First-principles data

We ran rev-vdW-DF2 on the reaction IrCp(CO)2* + O* → Ir(cyclo[CCHCHCHCH])(CO)2* + OH* on Ir(211) precovered with 7.7 O per nm² (1.82 nm² surface supercell) (remark: this method missed its lab check on clean surfaces' barriers; an adsorbed state may be short-lived) and found that its transition-state energy relative to the separately adsorbed reactants is 1.18 eV.
We ran optB88-vdW//rev-vdW-DF2 on the hydrogenation of hfac* by HCOOH* to hfacH* and HCOO* on Rh(100) (Hhfac: hexafluoroacetylacetone (enol), hfac: hexafluoroacetylacetonate) (remark: the same calculation in rev-vdW-DF2 missed its lab check; a lower minimum lies just before the saddle; the top lies below the separated reactants or products) and found that its transition-state energy relative to the separately adsorbed reactants is -0.15 eV.